Computed values

rev-vdW-DF2 run on Ru(acac)3* → Ru(acac)2* + acac* on O-precovered Ru(0001) (5.0 O/nm²), 1.59 nm² cell, acac: acetylacetonate (remark: the barrier may be far too high, as the path may not begin at the reactant's lowest pose; DFT didn't follow the whole path) finished: length of the breaking Ru-O bond in the transition state = 2.11 angstrom, absolute value of the transition-state imaginary frequency, frozen slab = 17 cm⁻¹, net atomic Bader charges summed over the adsorbate in the transition state = -0.95 e, ZPE correction to the forward barrier = 0.05 eV